| formula | space group | method | result | observed |
|---|---|---|---|---|
| Al1 Fe1 H6 Na1 | P42/mmc, no. 131 | r2SCAN+rVV10 | density 2.48 g cm⁻³; ΔE vs. competing phases 215 meV atom⁻¹; E_coh 2.64 eV/atom | - |
| α-KrF2 | - | rev-vdW-DF2 | density 3.55 g cm⁻³ | KrF2 (solid): density 3.24 g/cm³ (tetragonal, calculated from lattice constants, X-ray) |
| B2 Ta1 W1 | Pmc21, no. 26 | r2SCAN | density 14.89 g cm⁻³; ΔE vs. competing phases 8 meV atom⁻¹; E_coh 7.71 eV/atom; DOS at E_F 0.36 per eV per atom | - |
| Al2 Pb1 Te4 | I422, no. 97 | r2SCAN+rVV10 | density 5.72 g cm⁻³; ΔE vs. competing phases 33 meV atom⁻¹; E_coh 3.44 eV/atom | - |
| Br4 Cl2 Er1 Li2 Rb1 | C2, no. 5 | r2SCAN+rVV10 | density 3.52 g cm⁻³; ΔE vs. competing phases 22 meV atom⁻¹ | - |
| Ba1 Bi2 K2 | R-3m, no. 166 | r2SCAN+rVV10 | density 5.35 g cm⁻³; ΔE vs. competing phases 55 meV atom⁻¹; E_coh 2.53 eV/atom; DOS at E_F 0.05 per eV per atom | - |
| BeB2O4 | P21/m | r2SCAN | density 3.15 g cm⁻³; E_coh 6.61 eV/atom | - |
| Mg4 O12 Ta2 W1 | R-3, no. 148 | r2SCAN | density 6.88 g cm⁻³; ΔE vs. competing phases 44 meV atom⁻¹; E_coh 6.32 eV/atom | - |
| fluorite-type PbO2 | - | HSE06 | density 10.86 g cm⁻³ | PbO2 (plattnerite (rutile type), P42/mnm): density 9.42 g/cm³ |
| B2 VRu | Pm-3m, no. 221 | PBEsol | density 9.63 g cm⁻³; ΔE vs. competing phases 47 meV atom⁻¹; DOS at E_F 1.51 per eV per atom | - |
| As3 Cu1 Hf3 Si3 | P4/nmm, no. 129 | r2SCAN | density 8.90 g cm⁻³; ΔE vs. competing phases 13 meV atom⁻¹; E_coh 5.25 eV/atom; DOS at E_F 0.19 per eV per atom | - |
| O6 Pt2 Ti1 | P42/mnm, no. 136 | r2SCAN+U | density 9.16 g cm⁻³; ΔE vs. competing phases 7 meV atom⁻¹ | - |